DFT results

LaFe2SiP (I4mm) / DFT (r2SCAN) / D(E) averaged from about 0.2 eV below to about 0.2 eV above EF 0.531 states/eV per atom
Cu3Au-type Pt3In / DFT (LDA) / D(E) averaged from about 0.2 eV below to about 0.2 eV above EF 0.724 states/eV per atom / mean magnitude of the group velocity on the Fermi surface 4.085 10⁵ m/s
HfMoTi2Si4 (Pm) / hybrid DFT (HSE06) / D(E) averaged from about 0.2 eV below to about 0.2 eV above EF 0.357 states/eV per atom
Sc3Si (Pm-3m) / hybrid DFT (HSE06) / D(E) averaged from about 0.2 eV below to about 0.2 eV above EF 1.521 states/eV per atom / mean magnitude of the group velocity on the Fermi surface 2.801 10⁵ m/s
ScPd2Cu (P4/mmm) / MS2 / D(E) averaged from about 0.2 eV below to about 0.2 eV above EF 0.302 states/eV per atom / mean magnitude of the group velocity on the Fermi surface 3.012 10⁵ m/s
LaTi3 (P-6m2) / DFT (r2SCAN) / D(E) averaged from about 0.2 eV below to about 0.2 eV above EF 1.097 states/eV per atom / unscreened plasma energy averaged over polarisation directions 3.884 eV / intraband plasma frequency ωp (E ∥ ab) 4.438 eV / unscreened plasma frequency along c 2.424 eV / direction-averaged ρλ 11.61 10⁻¹⁶ Ω m² / resistivity–mean free path product in the basal plane 9.203 10⁻¹⁶ Ω m²
ZnTiGa2 (P4/mmm), in the unit cell of MgTiGa2 / MS-B86bl / D(E) averaged from about 0.2 eV below to about 0.2 eV above EF 0.344 states/eV per atom / mean magnitude of the group velocity on the Fermi surface 6.250 10⁵ m/s
Mo5Pt3 (Cmmm) / optB88-vdW / D(E) averaged from about 0.2 eV below to about 0.2 eV above EF 0.778 states/eV per atom
YScNi2Al4 (Amm2) / MS2 / D(E) averaged from about 0.2 eV below to about 0.2 eV above EF 0.442 states/eV per atom
ErInCu4 (F-43m) / WC / D(E) averaged from about 0.2 eV below to about 0.2 eV above EF 3.133 states/eV per atom / spin polarization ratio near the Fermi energy -89.06 % / largest local spin magnetic moment μ_spin 2.515 μB
Cu2Al3 (P-3m1), in the unit cell of Pt2Al3 / DFT (LDA) / D(E) averaged from about 0.2 eV below to about 0.2 eV above EF 0.325 states/eV per atom
TiP-type ZrAs, +1.8% [11-20]/[0001] shear strain / HSE12 / D(E) averaged from about 0.2 eV below to about 0.2 eV above EF 0.231 states/eV per atom
HfRhAu2 (P4/mmm) / optB88-vdW / D(E) averaged from about 0.2 eV below to about 0.2 eV above EF 0.888 states/eV per atom / mean magnitude of the group velocity on the Fermi surface 2.585 10⁵ m/s
W2CrFe (Fm-3m) / DFT (r2SCAN) / D(E) averaged from about 0.2 eV below to about 0.2 eV above EF 0.497 states/eV per atom / spin polarization ratio near the Fermi energy 7.87 % / largest local spin magnetic moment μ_spin 2.171 μB
CaAl2La (Fm-3m) / OFR2 / D(E) averaged from about 0.2 eV below to about 0.2 eV above EF 0.695 states/eV per atom / mean magnitude of the group velocity on the Fermi surface 4.777 10⁵ m/s
BaIr2Cu (R3m) / DFT (PBEsol) / D(E) averaged from about 0.2 eV below to about 0.2 eV above EF 1.046 states/eV per atom / mean magnitude of the group velocity on the Fermi surface 2.494 10⁵ m/s / GH 39.01 GPa / Hill-averaged Young's modulus 103.5 GPa / C11 274.6 GPa / C12 109.6 GPa